Simulation summary

## α-quartz SiO$_2$ [P3$_2$21], fluorine-fluorine pair ($\mathrm{F_{O}}$–$\mathrm{F_{O}}$), charge -1, spin 1/2, about C1 symmetry, nucleus: O with 2 Si at 1.60 to 1.61 Å, 3.31 Å from the atom with the most spin
HSE06 results
remark: this charge is never the stable one
principal ¹⁷O hyperfine value (smallest in size): -23.0 MHz
principal ¹⁷O hyperfine value (middle in size): -23.0 MHz
principal ¹⁷O hyperfine value (largest in size): -29.2 MHz
core-polarization part of the isotropic ¹⁷O hyperfine coupling: 1.07 MHz

## m-HfO$_2$, vacancy on the hafnium sublattice, net magnetization 1 μB (q = -1), 0 μB (q = -2), metastable geometry for q = -2
DD-r²SCAN + one-dimensional multiphonon theory with HSE06 coupling results
remark: one charge is never the lowest (negative U); one vibration describes it poorly; the host also self-traps holes; from an extrapolated curve; near or past the s-wave limit, so it only shows fast capture; such values missed their lab check badly, and real capture can be far faster
direct multiphonon capture cross-section at 300 K (hole capture at charge -2): 3.4e-16 cm²

## an isolated pair of neutral K and Se atoms, lowest electronic state found, head-on collision, by centre-of-mass energy
scalar-relativistic Hartree-Fock results
remark: not checked against measurements
distance of closest approach (at 1000 eV): 0.532 Å
distance of closest approach (at 3000 eV): 0.3606 Å

## GaCl$_3$(ads) on freestanding ML-MoS$_2$, intact molecule, surface coverage 0.72 nm^-2
r²SCAN+rVV10 results
deformation energy of the surface: 0.02 eV
deformation energy of the adsorbate: 0.25 eV
interaction energy of the deformed adsorbate and surface: -0.93 eV
nonlocal dispersion term of the adsorption energy: -0.37 eV
zero-point energy change on adsorption: 0.02 eV
highest harmonic wavenumber of the adsorbate: 428 cm-1

## Ru(0001) with 1 ML of H in fcc hollow sites, reaction aniline → NHPh* + H* (by N-H scission), supercell area of 1.01 nm²
r²SCAN+rVV10 results
Bader charge of the reacting Ru atom at the transition state: 0.35 e
Bader charge of the reacting N atom at the transition state: -1.08 e
Bader charge of the reacting H atom at the transition state: 0.12 e

## free-standing (110) slab of polar orthorhombic (Pca21) ZrO$_2$ with 8 cation layers, polar axis [001], NH$_3$-covered surfaces (1 NH$_3$/37 Å² each)
PBEsol on r²SCAN+rVV10 geometries results
remark: not checked against measurements
surface energy (mean of both faces, relative to the crystal and free NH3 at 0 K): 0.96 J/m²
energy relative to the bulk monoclinic (P21/c) phase and free NH3 at 0 K: 330.8 meV per cation
energy of the crystal that it was cut from relative to the bulk monoclinic (P21/c) phase: 52.3 meV per cation
energy change from the bare film (per NH3 taken up, negative if favorable): -1.313 eV

## bare Cu(111), reaction RuO4 → RuO3* + O* at a full inhibitor layer of pyrrole (bound by pyrrole → C4H4N* + ½ H2; 4.0 per nm²), 1.48 nm² cell, gas at 10 Pa
transition-state theory on r²SCAN+rVV10 results
remark: not checked against measurements; the inhibitors move aside, over an unknown barrier; the product can fall back, so it assumes a further step that takes 1 s; with estimated vibrations
log10 of the net rate per site in s⁻¹, ignoring competing reactions (150 °C): -6.6
log10 of the net rate per site in s⁻¹, ignoring competing reactions (250 °C): -5.2
log10 of the net rate per site in s⁻¹, ignoring competing reactions (350 °C): -4.2

## Pt(MeCp)(CH3)3 adsorbed on Si-terminated PtSi(011) (axes b < a < c) precovered with 3.8 N(CH3)2 per nm², 1.58 nm² cell
rev-vdW-DF2 results
net Bader charge on the adsorbate: -0.01 e
work function change on adsorption: 0.06 eV
highest harmonic wavenumber of the adsorbate: 3150 cm-1

## BeTe [F-43m], extrinsic stacking fault on (111)
HSE06 on r²SCAN geometries results
step in an electron's potential energy across the fault (going towards the cation face): -0.041 eV

## gas-phase reaction AuMe3(CNMe) → AuMe3 + CNMe, CNMe: methyl isocyanide
a collision-limit estimate on ωB97M-V//PBE0-D3(BJ) results
remark: not checked against measurements
log10 of an upper bound on the high-pressure rate constant in s⁻¹ (200 °C): 2.8
log10 of an upper bound on the high-pressure rate constant in s⁻¹ (300 °C): 5.4
log10 of an upper bound on the high-pressure rate constant in s⁻¹ (400 °C): 7.2

## polar o-ZrO$_2$ with 6.25% of the cations replaced by Pb and 3.12% of the O sites left vacant as compensation, stress-free, Zr$_{30}$Pb$_2$O$_{62}$ SQS supercell, one configuration
HSE06 results
remark: not checked against measurements
lattice constant a: 5.303 Å
lattice constant b: 5.052 Å
lattice constant c: 5.122 Å

## aqueous conversion of [WO2(C9H6NO)(OH)(H2O)] (distorted octahedral, singlet, ligand bound by 1 phenolic O and 1 ring N) to [WO2(C9H6NO)(OH)] (trigonal bipyramidal, singlet, ligand bound by 1 phenolic O and 1 ring N), balanced by liquid water; ligand, in any protonation state: 8-hydroxyquinolinate
r²SCAN-D4/SMD//B3LYP-D4 with no outer waters results
remark: not checked against measurements
standard Gibbs energy change at 25 °C: 12.9 kJ/mol

## Al-doped orthorhombic Pbcn HfO$_2$ with 12.5% of cation sites doped and charge-compensating O vacancies on 3.12% of O sites, stress-free, Hf$_{28}$Al$_4$O$_{62}$ SQS supercell, one configuration
PBEsol results
remark: not checked against measurements
shortest edge of the pseudocubic cell: 4.882 Å
middle edge of the pseudocubic cell: 5.157 Å
longest edge of the pseudocubic cell: 5.617 Å

## dissociation of adsorbed CH$_3$CCH into adsorbed CH$_3$CC and H on Al/Ni-terminated NiAl(110) with 12.8 preadsorbed Al atoms per nm², A = 0.94 nm²
rev-vdW-DF2 results
remark: this method missed its lab check on clean surfaces' barriers
activation barrier from the adsorbed reactant: 1.86 eV
reverse activation barrier from the separately adsorbed products: 1.13 eV
energy of the transition state relative to the gas-phase reactant: 0.03 eV
energy of the transition state less that on the clean surface, both relative to the gas: 0.70 eV

## rearranged form of amorphous Si3N4 with NH2 and NH, recoil ejection of NH2 from the surface, kick along the outward normal to the group NH2 as a whole, which has 1 N-Si bond to the surface and whose N lies 0.75 Å below the highest atom, 1.16 nm² cell at 0 K, one trajectory after a recoil of 6.206 eV
r²SCAN molecular dynamics results
remark: a learned potential made the glass
gain in potential energy (at 6.34 fs): 1.63 eV
gain in potential energy (at 15.1 fs): 3.37 eV
gain in potential energy (at 25.6 fs): 4.55 eV
gain in potential energy (at 42.1 fs): 5.10 eV
gain in potential energy (at 61.12 fs): 5.32 eV

## gaseous Ni(CO)3(thf), name: tricarbonyl(tetrahydrofuran)nickel
binary-encounter-Bethe (BEB) theory on Hartree-Fock orbitals with an ωB97M-V threshold results
remark: not checked against measurements; its ionization threshold is unsure; Hartree-Fock's electronic state may differ from DFT's
electron-impact ionization rate coefficient (Maxwellian electrons, kT = 2 eV): 3.9e-16 m³/s
electron-impact ionization rate coefficient (Maxwellian electrons, kT = 3 eV): 2.8e-15 m³/s
electron-impact ionization rate coefficient (Maxwellian electrons, kT = 5 eV): 1.9e-14 m³/s
electron-impact ionization rate coefficient (Maxwellian electrons, kT = 10 eV): 1.1e-13 m³/s

## the gas-phase dissociation SbMe2(iPr)⁺ → SbMe(iPr)⁺ + CH3
ωB97M-V//ωB97X-D3(BJ) results
remark: not checked against measurements
dissociation energy at 0 K: 2.09 eV

## Nb$_4$CuSi [P4/mcc], after r2SCAN structural relaxation
HSE06 + Boltzmann transport with a constant mean free path results
remark: the same calculation in r2SCAN missed its lab check; the mean Hall coefficient's sign depends on the scattering that is assumed; so anisotropic that a polycrystal's value can lie far from the mean
ordinary weak-field Hall coefficient at 295 K (negative if electron-like) (field along a): -2.32 ×10⁻¹⁰ m³/C
ordinary weak-field Hall coefficient at 295 K (negative if electron-like) (field along c): 3.29 ×10⁻¹⁰ m³/C
ordinary weak-field Hall coefficient at 295 K (negative if electron-like) (averaged over directions): -0.454 ×10⁻¹⁰ m³/C

## TaPd [P4/nmm], after r2SCAN structural relaxation
LAK results
mean Fermi velocity: 6.24 ×10⁵ m/s

## wurtzite GaN co-doped with Zn on 2.08% of cation sites and O on 2.08% of anion sites, single-domain, fully relaxed Ga$_{47}$ZnN$_{47}$O supercell, one special quasi-random structure
r²SCAN+rVV10 results
remark: not checked against measurements
piezoelectric constant e33: 0.80 C/m²
piezoelectric constant e31: -0.44 C/m²
piezoelectric constant e15: -0.31 C/m²
piezoelectric constant e31,f of a clamped film: -0.64 C/m²

## the gas-phase reaction Pb(OEt)4 → PbH(OEt)3 + MeCHO
CCSD(T)//PBE0-D3(BJ) results
remark: not checked against measurements
activation enthalpy at 298 K (one step): 181.8 kJ/mol

## a-SiCN:H with 39 at.% H (modeled as Si$_{36}$N$_{22}$C$_{28}$H$_{54}$), reaction Si-N + NH3 → Si-NH2 + H-N of one molecule with one Si-N bond, at one 1.77 Å bond chosen for its low-energy transition state, attacked Si coordinated by 2 N and 2 C, leaving N by 1 H and 2 Si at 116° and 118° to that bond
r²SCAN+rVV10 results
remark: this method missed its lab check on reaction energies; the glass is a bond-switching model
free energy of reaction (each gas at 1 bar, 25 °C): 0.28 eV
free energy of reaction (each gas at 1 bar, 400 °C): 0.87 eV
free energy of reaction (each gas at 1 bar, 900 °C): 1.62 eV

## reduced-density amorphous InGaZnO$_4$ (ρ = 5.53 g cm⁻³), O atom (bonded to 1 Ga and 2 Zn; to 1 Ga and 3 Zn without the defect; 3.02 Å from the defect) at an O vacancy holding one H (charge +1; as H on metal; the missing O was bonded to 1 Ga and 3 Zn; nearest metals Ga at 1.9 Å, Zn at 2.1 Å, Zn at 2.7 Å, Zn at 3.3 Å and Zn at 3.4 Å)
r2SCAN results
remark: not checked against measurements; a learned potential made the glass; without the cell's charged background, about 0.2 eV higher per unit of positive charge; with the core hole its sign may differ
initial-state O 1s binding-energy shift (relative to its element's mean in the defect-free film): -0.61 eV
initial-state O 1s binding-energy shift (relative to the same atom without the defect): 0.11 eV

## gas-phase dissociative electron attachment e⁻ + Si(NMe2)3(OH) → Si(NMe2)3 + OH⁻
r²SCAN-D4//ωB97X-D3(BJ) results
remark: not checked against measurements
thermochemical threshold energy at 0 K: 3.83 eV

## a free-standing (-111) film of 6 cation layers cut from monoclinic (P21/c) ZrO2, bare, doped with 1 Ti for Zr per 44 Å² cell, dopants in the second cation layer
r²SCAN on r²SCAN+rVV10 geometries results
remark: not checked against measurements
solution energy (taking up rutile TiO2 and giving off monoclinic ZrO2): 0.394 eV per Ti
change on doping in the vacuum-level step (face near the dopants minus far face): 0.03 eV

## gaseous SiMe(NC4H8), name: methyl(pyrrolidino)silicon
ωB97M-V//ωB97X-D3(BJ) results
Si 3p share of the orbital emptied by vertical ionization: 46 %
Si 3s share of the orbital emptied by vertical ionization: 28 %
C 2p share of the orbital emptied by vertical ionization: 15 %
H 1s share of the orbital emptied by vertical ionization: 4 %
root-mean-square radius of the orbital emptied by vertical ionization: 1.7 Å

## MoP [P$\bar{6}$m2], free-standing wire, 0.76 nm across and running along [0001],, 10-atom Mo$_5$P$_5$ repeat unit
r2SCAN results
remark: this method missed its lab check on elements' work functions; magnetic here, unlike the bulk, perhaps spuriously
work function: 4.28 eV

## one Pd atom on free-standing pristine monolayer 1H-MoTe2, where it lands
r²SCAN+rVV10 results
remark: this method missed its lab check
distance from the sheet's mid-plane: 3.00 Å

## gas-phase reaction Sn(NiPr2)4 → Sn(NHiPr)(NiPr2)3 + propene
transition-state theory on ωB97M-V//PBE0-D3(BJ) results
remark: not checked against measurements
log10 of the high-pressure rate constant in s⁻¹ (200 °C): -15.9
log10 of the high-pressure rate constant in s⁻¹ (300 °C): -10.7
log10 of the high-pressure rate constant in s⁻¹ (400 °C): -7.2

## bare RuAl (110) substrate, C atom (bonded to 3 H and Si; one of 4 alike) of intact adsorbed SiMe4, adsorption density 1.00 nm⁻²
PBEsol ΔSCF on r²SCAN+rVV10 geometries results
remark: its lab check passed, but had no case like this; the hole is probably overscreened in this small cell; a charge-transfer final state, so the main line may lie higher
core-level C 1s binding energy (from the Fermi level, calibrated to one measured line): 284.84 eV

## removal of one fluorine atom from an isolated WSF$_2$ molecule to leave WSF
r²SCAN-D4//ωB97X-D3(BJ) results
remark: not checked against measurements
bond dissociation energy at 0 K: 6.11 eV

## Mg-doped wurtzite ZnO with Mg on 25% of cation sites, confined to alternate (0001) planes, no applied stress or strain, modeled with a Zn$_{36}$Mg$_{12}$O$_{48}$ cell
r²SCAN+rVV10 results
volume per cation site: 23.42 Å³
c/a ratio: 1.595
mean internal parameter u: 0.3826